DFT (r2SCAN) gives molybdenum (space group Im-3m, cubic) (relaxed shear on the (112) plane in the [-1-11] direction at a fixed hydrostatic pressure of −2 GPa, stress and strain measured from equilibrium at that pressure) a shortest interatomic distance d(Mo–Mo) at the highest stress for pairs that were neighbours before straining of 2.63 Å and a longest Mo–Mo bond length at peak stress (bonds as defined in the unstrained crystal) of 3.42 Å. harmonic transition-state theory on rev-vdW-DF2 gives the surface step MoO2Br2* + SiCl3* → MoO2Br* + SiBrCl3* on the silicon-terminated (110) face of Mo3Si (remark: this method missed its lab check on barriers) a log10 k_fwd (s⁻¹ per site, unit coverages) at 200 °C of -1.4, a log10 k_fwd (s⁻¹ per site, unit coverages) at 300 °C of 1.3 and a log10 k_fwd (s⁻¹ per site, unit coverages) at 400 °C of 3.2.